Calculated properties

* (100) γ-SrRh2As2 surface, thickness t = 6.0 Å: DFT-HSE06 (remark: doubtful: it includes the strain energy of another functional's geometry) surface energy 1.07 J/m²